Simulation summary

cadmium oxide(110) (F-43m), 10.8-Å-thick slab / PBEsol / average nearest-neighbor distance 2.146 Å / separation of the film's two opposite outermost atomic planes 9.019 Å / shortest nearest-neighbor distance 2.076 Å
WSiC2 (P63mc) / r2SCAN+SOC (remark: doubtful: it includes the strain energy of another functional's geometry) / formation energy per atom 0.25 eV atom⁻¹
Al2Y5LaO12 (Cm) / PBEsol / formation energy per atom -3.53 eV atom⁻¹
Pd (Fm-3m), (111) surface, 4.5 Å film / RPBE (remark: doubtful: it includes the strain energy of another functional's geometry) / surface formation energy 1.06 J/m2; vs observed: Pd (fcc, Fm-3m): mean surface energy 2.1 J/m²
ZrHfCN(11-20) (R3m), 9.7-Å-thick slab / PBE (remark: doubtful: it includes the strain energy of another functional's geometry) / surface formation energy 3.23 J/m2
nickel (R-3m), neutral N interstitial defect (N_i), +1.6% biaxial (111) strain, 27-atom supercell, elemental reference states / PET-OMat-S (machine-learned potential) / E_form 0.36 eV
zinc-blende SiGe (F-43m), Sb substituting for Ge, 1 in 16 / PW91 / calculated largest energy gap near the Fermi level 0.472 eV / calculated electronic gap between occupied and empty levels 0.000 eV; vs observed: Si0.5Ge0.5 (alloy, amorphous): optical gap 1.45 eV (film, hydrogenated a-Si,Ge:H, about 50 at.% Ge, glow discharge, Tauc plot)
Ni2GeSi(010) (P21/m), 10.1-Å-thick slab / LDA / N(E) within ~0.2 eV of EF 0.400 states/eV per atom
Al2PBi (R-3m), ε_biaxial = -1.2%, strain plane (0001) / PBE / N(E) within ~0.4 eV of EF 0.375 states/eV per atom
CaMnSi (P4/nmm), (100) surface, 9.8 Å film / PBE / N(E) within ~0.2 eV of EF 0.792 states/eV per atom / near-EF spin polarization -18.04 % / largest local spin magnetic moment μ_spin 2.419 μ_B
I-copper tungsten sulfide, 2D form, layer number N = 1 / rev-vdW-DF2 / electron affinity (EA) 4.24 eV
InAlGaScO6 (R3) / MACE-MPA-0 (machine-learned potential) / elastic Debye temperature θD 593.9 K
Ge5Si3 (R3m), neutral native Si interstitial (Si_i), 32-site supercell / r2SCAN / calculated electronic gap between occupied and empty levels 0.000 eV
WTaS4 (Pm), 2D form, 2 layers thick / r2SCAN+D3(BJ) / vacuum work function 6.00 eV
hcp Tc (P63/mmc), (10-10) surface, 14.1 Å film / PBE (remark: doubtful: it includes the strain energy of another functional's geometry) / surface formation energy 2.52 J/m2
Mo2SeTe3 (P3m1), S substitutional on Se (S_Se), 1 of 4 replaced / PBE0@PBE / calculated largest energy gap near the Fermi level 1.606 eV / calculated electronic gap between occupied and empty levels 1.606 eV